First-principles data

crystal & space group & theory & result \\
\hline
CsRbSiTeSeS & C2/m & DFT-HSE06 & theoretical lowest direct bandgap 3.08 eV; theoretical E_g (with SOC) 2.85 eV; theoretical min. direct gap (incl. SOC) 2.97 eV \\
monoclinic Pb4EuSb3O13 & Cm & DFT-HSE06 & theoretical lowest direct bandgap 2.86 eV \\